First-principles data

amorphous tungsten-aluminum-hafnium-silicon (45 at.% W, 25 at.% Al, 15 at.% Hf and 15 at.% Si) was studied in r²SCAN (remark: a learned potential made the glass; some cells are partly ordered), where its harmonic specific heat at 100 K equals 0.117 J/g·K, its harmonic specific heat at 150 K equals 0.151 J/g·K, its harmonic specific heat at 200 K equals 0.170 J/g·K, its harmonic specific heat at 250 K equals 0.181 J/g·K, its harmonic specific heat at room temperature equals 0.188 J/g·K and its harmonic specific heat at 400 K equals 0.196 J/g·K.
Within r²SCAN+rVV10, amorphous Si<sub>27.6</sub>Mg<sub>12.4</sub>O<sub>45</sub>N<sub>15</sub> (remark: a learned potential made the glass) is found to have a harmonic specific heat at 500 K of 0.998 J/g·K and a harmonic specific heat at 600 K of 1.06 J/g·K.
amorphous Hf74Si18Mg8 oxide was studied in r²SCAN+rVV10 (remark: a learned potential made the glass), where its harmonic specific heat at 100 K equals 0.128 J/g·K, its harmonic specific heat at 150 K equals 0.192 J/g·K, its harmonic specific heat at 200 K equals 0.243 J/g·K, its harmonic specific heat at 250 K equals 0.282 J/g·K, its harmonic specific heat at room temperature equals 0.311 J/g·K and its harmonic specific heat at 400 K equals 0.351 J/g·K.
Within r²SCAN+rVV10, amorphous Si:H (33 at.% H, 2.074 g/cc) (remark: a learned potential made the glass) is found to have a harmonic specific heat at 100 K of 0.320 J/g·K, a harmonic specific heat at 150 K of 0.496 J/g·K, a harmonic specific heat at 200 K of 0.645 J/g·K, a harmonic specific heat at 250 K of 0.761 J/g·K, a harmonic specific heat at room temperature of 0.847 J/g·K and a harmonic specific heat at 400 K of 0.961 J/g·K.
amorphous Ta-La-O (cation ratio Ta:La = 58:42) was studied in r²SCAN+rVV10 (remark: a learned potential made the glass), where its harmonic specific heat at 500 K equals 0.351 J/g·K and its harmonic specific heat at 600 K equals 0.362 J/g·K.
Within r²SCAN, amorphous Pd<sub>2</sub>CuNiP (remark: a learned potential made the glass) is found to have a harmonic specific heat at 500 K of 0.331 J/g·K and a harmonic specific heat at 600 K of 0.334 J/g·K.
Within r²SCAN, amorphous Ni61Au22B17 (remark: a learned potential made the glass; the alloy has partly unmixed) is found to have a harmonic specific heat at 500 K of 0.294 J/g·K and a harmonic specific heat at 600 K of 0.298 J/g·K.
Within r²SCAN, amorphous cobalt-iron-boron (66 at.% Co, 22 at.% Fe and 12 at.% B) (remark: a learned potential made the glass) is found to have a harmonic specific heat at 500 K of 0.454 J/g·K and a harmonic specific heat at 600 K of 0.460 J/g·K.
amorphous Sn-Al-O (cation ratio Sn:Al = 62:38) was studied in r²SCAN+rVV10 (remark: a learned potential made the glass), where its harmonic specific heat at 100 K equals 0.161 J/g·K, its harmonic specific heat at 150 K equals 0.256 J/g·K, its harmonic specific heat at 200 K equals 0.335 J/g·K, its harmonic specific heat at 250 K equals 0.397 J/g·K, its harmonic specific heat at room temperature equals 0.444 J/g·K and its harmonic specific heat at 400 K equals 0.505 J/g·K.
Within r²SCAN+rVV10, amorphous Si-Zn-O (cation ratio Si:Zn = 69:31) (remark: a learned potential made the glass) is found to have a harmonic specific heat at 500 K of 0.816 J/g·K and a harmonic specific heat at 600 K of 0.862 J/g·K.
Within r²SCAN+rVV10, amorphous Si72Zn28 oxide (remark: a learned potential made the glass) is found to have a harmonic specific heat at 500 K of 0.829 J/g·K and a harmonic specific heat at 600 K of 0.877 J/g·K.
Within r²SCAN+rVV10, amorphous As31Ge27Te42 (remark: a learned potential made the glass) is found to have a harmonic specific heat at 500 K of 0.255 J/g·K and a harmonic specific heat at 600 K of 0.256 J/g·K.